Calculated properties

Calculations on monoclinic AgLi2F6 in #12 with DFT-HSE06 yield a largest atom-resolved magnetic moment of 0.41 μB, a volume magnetization μ0M of 0.00 T and an energy gain of the FM state over the most stable alternative spin configuration of -3 meV per magnetic atom. Calculations on Cs2MnCl4F2 in I4/mmm with r2SCAN+rVV10 yield a largest atom-resolved magnetic moment of 2.52 μB, a volume magnetization μ0M of 0.00 T and an energy gain of the FM state over the most stable alternative spin configuration of -3 meV per magnetic atom. Calculations on trigonal Ir2YK3O9 in #164 with DFT-HSE06 yield a largest atom-resolved magnetic moment of 1.06 μB, a volume magnetization μ0M of 0.00 T and an energy gain of the FM state over the most stable alternative spin configuration of -153 meV per magnetic atom. With DFT-r2SCAN, we obtain for cubic Tc4Fe3CaO12 in #204 a largest atom-resolved magnetic moment of 3.33 μB, a volume magnetization μ0M of 0.00 T and an energy gain of the FM state over the most stable alternative spin configuration of -167 meV per magnetic atom. With DFT-r2SCAN, we obtain for ReCoOsIr5 in P4/nmm a largest atom-resolved magnetic moment of 2.09 μB, a volume magnetization μ0M of 0.00 T, an abs((N_↑ − N_↓)/(N_↑ + N_↓)) at EF of 0.0 % and an energy gain of the FM state over the most stable alternative spin configuration of -9.3 meV per magnetic atom. With DFT-r2SCAN, we obtain for Li3Mn3SiAs2 in P-62m a largest atom-resolved magnetic moment of 4.12 μB, a volume magnetization μ0M of 0.00 T, an abs((N_↑ − N_↓)/(N_↑ + N_↓)) at EF of 0.0 % and an energy gain of the FM state over the most stable alternative spin configuration of -137 meV per magnetic atom. Calculations on tetragonal BiMnRaSb in #139 with DFT-r2SCAN yield a largest atom-resolved magnetic moment of 4.25 μB, a volume magnetization μ0M of 0.00 T, an abs((N_↑ − N_↓)/(N_↑ + N_↓)) at EF of 0.0 % and an energy gain of the FM state over the most stable alternative spin configuration of -272.8 meV per magnetic atom. With r2SCAN+U, we obtain for hetaerolite (zinc manganite) a largest atom-resolved magnetic moment of 3.33 μB, a volume magnetization μ0M of 0.00 T and an energy gain of the FM state over the most stable alternative spin configuration of -44 meV per magnetic atom. Calculations on tetragonal UScO4 in #123 with DFT-r2SCAN (remark: the magnetic order is undecided) yield a largest atom-resolved magnetic moment of 0.94 μB, a volume magnetization μ0M of 0.17 T and an energy gain of the FM state over the most stable alternative spin configuration of 1 meV per magnetic atom. Calculations on cubic CrNaRb2Cl6 in #225 with r2SCAN+U yield a largest atom-resolved magnetic moment of 2.74 μB, a volume magnetization μ0M of 0.00 T and an energy gain of the FM state over the most stable alternative spin configuration of -1 meV per magnetic atom. With DFT-r2SCAN, we obtain for GdIr in Cmcm a largest atom-resolved magnetic moment of 7.06 μB, a volume magnetization μ0M of 0.00 T, an abs((N_↑ − N_↓)/(N_↑ + N_↓)) at EF of 0.0 % and an energy gain of the FM state over the most stable alternative spin configuration of -2.7 meV per magnetic atom. Calculations on Mg3CrS4 in Pm-3m with DFT-PBE yield a largest atom-resolved magnetic moment of 3.51 μB, a volume magnetization μ0M of 0.33 T, an abs((N_↑ − N_↓)/(N_↑ + N_↓)) at EF of 100 % and an energy gain of the FM state over the most stable alternative spin configuration of 82 meV per magnetic atom.